Calculations on orthorhombic Ga1 Hf1 Mg1 Zn1 [Pmmm, no. 47] with PBEsol yield an incompressibility of 96 GPa.
Calculations on Cs2SeI4 [I4/mmm] with CHGNet 0.3.0+D3(BJ) (machine-learned potential) yield a lowest zone-center optical phonon frequency (negative if imaginary) of -29.36 cm-1.
Calculations on Pd3Cu2Ge [Cmmm] (-1% uniaxial strain along [010]) with r²SCAN yield a mean atomic volume of 13.7 A^3/atom.
Calculations on monoclinic Cu2 O3 S1 Sc2 [Cm, no. 8] with optPBE-vdW yield an E_f of -2.23 eV/atom.
Calculations on rhombohedral Cs3 Sb1 Te3 [R3m, no. 160] with LDA yield a hole effective mass (harmonic mean over directions) of 1.093 mₑ.
Calculations on orthorhombic Cu2 Pb1 Te3 [Imm2, no. 44] with LDA yield a lowest zone-center optical phonon frequency (negative if imaginary) of 39.12 cm-1.
Calculations on orthorhombic Lu4 O4 S3 [Amm2, no. 38] with optB88-vdW yield a theoretical direct gap Eg,dir of 1.912 eV.
With r²SCAN, we obtain for rhombohedral In2 La1 O6 Sc1 [R-3, no. 148] (-1.6% [11-20] uniaxial strain) an E_strain of 2.212 meV atom⁻¹ and a uniaxial stress σ (positive in tension) of -2.902 GPa.
With SevenNet-l3i5 (machine-learned potential), we obtain for trigonal Bi1 Ga1 In1 P1 [P3m1, no. 156] a modulus of rigidity (Hill average) of 19.03 GPa, a Hill Young's modulus EH of 49.85 GPa, an elastic stiffness coefficient c11 of 64.05 GPa, an elastic stiffness coefficient c12 of 27.50 GPa, an elastic stiffness coefficient c13 of 29.74 GPa and an elastic stiffness coefficient c33 of 97.96 GPa.
Calculations on monoclinic Ag1 Sc1 Se2 [P2/m, no. 10] with PET-OMat-S (machine-learned potential) yield a modulus of rigidity (Hill average) of 17.22 GPa, a Hill Young's modulus EH of 46.37 GPa, a Voigt-Reuss-Hill Poisson ratio ν_VRH of 0.346, a longitudinal wave speed cL in a polycrystal of 3.713 km/s, a transverse wave speed cT in a polycrystalline solid of 1.800 km/s and a θD^el of 208.0 K.
With PBEsol, we obtain for WZnAl2 [I-4m2] (at 10 GPa) a lowest zone-center optical phonon frequency (negative if imaginary) of 150.9 cm-1.
With r²SCAN, we obtain for hexagonal Pd2Ge [P-62m] (-2% biaxial strain in the (0001) plane) a strain along the (0001) plane normal of 3.457 %.
With HSE06, we obtain for yavapaiite-type BaGeP2O8 a density of 4.210 g/cm³, an avg. NN distance rNN of 1.655 Å, a lattice parameter a of 8.053 Å, a b of 5.072 Å, a c-axis length of 7.746 Å and an angle β between the conventional lattice vectors a and c of 94.39 deg.
With mBJ, we obtain for SnHgSe2 [P63mc] a CBM effective mass of 0.27 mₑ.
Calculations on rhombohedral Ca1 Pd2 Sn1 [R-3m, no. 166] (uniaxial [1-100] strain of +4.5%, laterally clamped) with HSE06 yield a lowest zone-center optical phonon frequency (negative if imaginary) of 79.26 cm-1.
With MS2, we obtain for orthorhombic Ta1 Ti1 W2 [Imm2, no. 44] a mean atomic volume of 16.1 A^3/atom.